Calculated properties

H2 Li2 Pt1 [Immm] by r2SCAN => electron-phonon resistivity at 300 K along the direction of highest conductivity 2.66 uOhm cm, resistivity anisotropy ρ_max/ρ_min 42.35, Ziman resistivity ρ_e-ph at T = 77 K (r²SCAN) 0.71 uOhm cm, temperature coefficient of the phonon-limited resistivity at 300 K in r2SCAN 0.45 % per K, τ_Drude (300 K, r2SCAN) 49.6 fs, ħω_p (r²SCAN) 4.42 eV
Ac2 Ca1 Hf1 S6 [P2₁/c], gap: HSE06, wavelength: 589, thickness: 500 by HSE06 (with r2SCAN's spin-orbit coupling added) => calculated fundamental gap including spin–orbit effects 3.07 eV, calculated difference between the minimum direct and fundamental band gaps including spin–orbit coupling 0.00 eV
CaBr₂ (calcium bromide) [Pnma] by r2SCAN, of the electrons alone, at long wavelengths => refractive index 1.898, Δn 0.004
BaSn3S4 [R3m] by r2SCAN+rVV10 => electron effective mass 0.33 m_0
Pd6PbSe2 [I4mm] by PBEsol with the coupling to phonons => electronic heat capacity coefficient γ_el 9.40 mJ/(mol K²)
Fe1 Os1 P8 [C2] by HSE06 => calculated band gap 1.7 eV
Bi2ZrO4Cl2 [P4/mmm] by r2SCAN+rVV10 => lowest optical phonon frequency 50 cm⁻¹, highest Γ-point phonon frequency including LO–TO splitting 620 cm⁻¹, total bandwidth of hyperbolic dispersion 350 cm⁻¹
As1 Ca1 Li1 [Pnma] by optB86b-vdW => calculated band gap 1.2 eV